First-principles data

Within rSCAN, ordered Hg0.5Zn0.5O (Cmmm) (remark: doubtful: it includes the strain energy of another functional's geometry) is found to have a formation energy from the elements of -0.9 eV per atom.